[transition-state theory on ωB97M-V//r2SCAN+rVV10] methyl-terminated amorphous SiO2 with residual OH (2.8 Si-CH3 and 1.4 OH per nm²), a model of SiOCH, reaction C8H18O3P* + H2 → OctPO3H2 + H* at a full inhibitor layer of octylphosphonic acid (bound by OctPO3H2 + OH* → PC8H18O3* + H2O; 0.7 per nm²), 1.45 nm² cell, gas at 10 Pa (remark: r2SCAN+rVV10 missed its lab check on layers' densities and losses; crowded by its periodic images; one patch of a glass that a learned potential made; the slab may have a lower form): log10 of the net rate per site in s⁻¹ at 150 °C, ignoring competing reactions = -16.4, log10 of the net rate per site in s⁻¹ at 250 °C, ignoring competing reactions = -12.8, log10 of the net rate per site in s⁻¹ at 350 °C, ignoring competing reactions = -10.3, log10 of the net rate per site in s⁻¹ at 450 °C, ignoring competing reactions = -8.4